Calculated properties

crystal, system, method, remark, "Ec,int from the path's maximum slope, forward direction [MV/cm]", "Ec (intrinsic, max. path slope, backward) [MV/cm]"
wurtzite AlN with La on 16.7% of the cation sites, "(0001) film at 0% biaxial strain, one quasi-random Al40La8N48 cell, uniform polarization reversal through the layered hexagonal structure", r²SCAN+rVV10, this method missed its lab check; real films switch at far lower fields, 42.7, 41.1